* ordered Hf0.5Zr0.5O2 (Pc), nitrogen–tungsten complex (N_O–W_Hf), polar orthorhombic phase, Hf and Zr in alternate (001) planes, charge 0, spin 1/2, on the O site with 2 Hf and 1 Zr at a mean 2.11 Å, about C1 symmetry, nucleus: O with 1 W at 1.99 Å and 2 Zr at 2.06 to 2.20 Å, 1.99 Å from the atom with the most spin: DD-PBE0 on HSE06 geometries a_iso(¹⁷O) 0.58 MHz, electron–nuclear dipolar coupling constant T for ¹⁷O (A∥ = A_iso + 2T) -6.49 MHz, CQ(¹⁷O) -3.22 MHz, integrated spin magnetization in the atom's Voronoi volume 0.055 electrons